{"formula": "tetragonal BaCu2S2 (barium copper sulfide)", "sg": "I4_1/amd, No. 141", "xc": "HSE06", "calculated band gap [eV]": 2.71, "experimental value": "BaCu2S2 (phase not stated): band gap = 2.3 eV"}